r²SCAN run on LuHfTaO3 [P-6] finished: bulk modulus = 217 GPa
r²SCAN run on NaZnBiSb [I4/mmm] finished: bulk modulus = 27 GPa
r²SCAN run on La3Ti2Ge2Si2N11 [P42bc] finished: bulk modulus = 113 GPa
r²SCAN run on Sn3W2O9 [P213] finished: bulk modulus = 7 GPa
r2SCAN+rVV10 run on Cs2TlAs4P3 [Cc] finished: bulk modulus = 12 GPa
r²SCAN run on SrLaGaSnO6 [Pc] finished: bulk modulus = 170 GPa
r²SCAN run on V2O5 [P4/n] finished: bulk modulus = 31 GPa [experiment: V2O5 (Pmmn): bulk modulus = 50 GPa]
r²SCAN run on KGeO(PO4) [Pna21] finished: bulk modulus = 108 GPa